At the HSE06 level, a Mg-on-Zr substitution (MgZr) in baddeleyite (ZrO2) (charge state -2) shows a spring constant along the line from magnesium to the 5th closest oxygen atom of -0.9 eV/Å².